DFT results

the SnCd₂SiAs₄(100) surface (I4̄) (6.0 Å thick) was studied in HSE06, where its electron affinity equals 3.56 eV. Within r²SCAN, Li substituting for Ag (site 2 of 2) in 4H-Ag (P63/mmc) (1 in 36) is found to have a substitution energy of -0.47 eV. Neutral interstitial zinc (Znᵢ) in La-Pt-Zn compound LaPt₂Zn₂ (P4/mmm) (30-atom host supercell, chemical potentials taken from the elemental phases) was studied in MACE-MPA-0 (machine-learned potential), where its formation energy equals 0.68 eV. Within r2SCAN+D3(BJ)-ATM, a (112̄0)-oriented surface of calcium indium germanide (CaIn₂Ge₂) (P3̄m1) (8.9 Å thick) is found to have a density of states within about 0.2 eV of the Fermi level of 0.051 states/eV per atom.